r2SCAN+rVV10 on rev-vdW-DF2 geometries run on bare rutile TiO2(110), ordered monolayer of the phosphonic acid C8H19O3P (R-PO(OH)2 → RPO3H* + H*, R = octyl, H* on a surface anion) (remark: this kind of calculation missed its lab check; sensitive to the slab's thickness; at one density or more, not every molecule is bonded to the surface; at one density or more, protons moved, so the layer isn't quite the equation's product) finished: SAM packing density with the lowest energy per adsorbate (2.61 vs 3.49 vs 5.23) = 2.61 molecules/nm²